r²SCAN run on AgSnF₆ (P1̄, no. 2) finished: MFP below which phonons contribute 50% of κ_lat at 300 K (r²SCAN, BTE) = 9.7 nm, four-phonon contribution to the total scattering rate of heat-carrying phonons at 300 K (BTE, r2SCAN) = 23.0 %